First-principles data

formula & symmetry & system & theory & remark & highest phonon wavenumber at q = 0 (without LO–TO splitting) [cm^-1] \\
\hline
Pd$_4$SnBi & F$\bar{4}$3m, no. 216 & - & WC & without LO-TO splitting & 283 \\
KCaSb & P4/nmm & - & PET-OMat-S (machine-learned potential) & without LO-TO splitting & 194 \\
CsKS & P4$_2$/mmc, no. 131 & lattice parameters set to CsRbS values & PBEsol & without LO-TO splitting & 168 \\
Rh2MgIn & P4/mmm & - & HSE03 & without LO-TO splitting & 312 \\